Computed values

formula, space group, system, method, remark, principal ⁶⁹Ga hyperfine value (smallest in size) [MHz], principal ⁶⁹Ga hyperfine value (middle in size) [MHz], principal ⁶⁹Ga hyperfine value (largest in size) [MHz]
wurtzite gallium(III) nitride, P63mc, "molybdenum-on-gallium substitution (MoGa), charge +1, spin 1, about C3v symmetry, nucleus: Ga with 4 N at 1.94 to 1.98 Å, 3.27 Å from the atom with the most spin, mean of 3 alike", HSE06, the isotropic part lacks core polarization, 29.8, 30.0, 36.3
β-gallium sesquioxide, -, "Tc substitutional on Ga, charge +1, spin 3/2, on the Ga site with 6 O at a mean 2.00 Å, about Cs symmetry, nucleus: Ga with 4 O at 1.82 to 1.89 Å, 3.45 Å from the atom with the most spin, mean of 2 alike", HSE06, the isotropic part lacks core polarization, 8.65, 8.70, 11.2